Q: What does RPBE//rev-vdW-DF2 give for loss of the last ligand from Zn(N(CH₃)₂)* to form Zn* and N(CH₃)₂* on Mo(110) (remark: the saddle has no imaginary mode on a rigid slab; the barrier may be too low, as DFT didn't follow the whole path)?
A: The activation barrier relative to the adsorbed reactant is 0.02 eV.

Q: What does RPBE//rev-vdW-DF2 give for Me-amd* + SiCl* formation from SiClN(C(CH₃)(NCH₃))(CH₃)* on (111)-oriented, Si-terminated CoSi₂ (Me-amd: N,N'-dimethylacetamidinate)?
A: The activation barrier relative to the adsorbed reactant is 1.27 eV.

Q: What does r²SCAN+rVV10//rev-vdW-DF2 give for the reaction Ru(Me-amd)(CO)2* → Ru(CO)2* + Me-amd* on Ru(0001) (Me-amd: N,N'-dimethylacetamidinate) (remark: the same calculation in rev-vdW-DF2 missed its lab check; DFT didn't follow the whole path)?
A: The activation barrier relative to the adsorbed reactant is 1.19 eV.

Task: estimate the rev-vdW-DF2 result for the formation of NH₂* and H* from NH₃* on the Ir(111) slab with EtCp preadsorbed at a surface density of 1.2 nm⁻² (cell cross-section 1.61 nm^2) (remark: this method missed its lab check on clean surfaces' barriers).
Answer: activation barrier relative to the adsorbed reactant 1.20 eV and activation energy of the reverse reaction from the separately adsorbed products 0.80 eV

Q: What does r²SCAN+rVV10//rev-vdW-DF2 give for the reaction CHC(O)CH2O* → CHC(O)CHO* + H* on Cu(111) (remark: the same calculation in rev-vdW-DF2 missed its lab check)?
A: The activation barrier relative to the adsorbed reactant is 1.19 eV.

Q: What does rev-vdW-DF2 give for the reaction Cu(iPr-amd)* → Cu* + iPr-amd* on Al-terminated θ-CuAl2(001) (iPr-amd: N,N'-diisopropylacetamidinate) (remark: this method missed its lab check; the saddle has no imaginary mode on a rigid slab)?
A: The activation barrier relative to the adsorbed reactant is 0.62 eV and the apparent activation barrier, referenced to the gas-phase reactant is -3.70 eV.

Q: What does optB88-vdW//rev-vdW-DF2 give for the dissociation of adsorbed CH₂CHCHCH₂O into adsorbed CH₂CHCHCHO and H on Rh(211) (remark: the same calculation in rev-vdW-DF2 missed its lab check)?
A: The activation barrier relative to the adsorbed reactant is 0.45 eV.

Q: What does RPBE//rev-vdW-DF2 give for the reaction Mo(N(CH3)2)* → Mo* + N(CH3)2* on Mo/N-terminated β-Mo2N(001)?
A: The activation barrier relative to the adsorbed reactant is 0.93 eV.